Simulation summary

Pb2TiNbO6 (Fm-3m), In substituting for Pb, 1 in 8
functional: DFT (r2SCAN)
substitution energy E$_{sub}$: -0.07 eV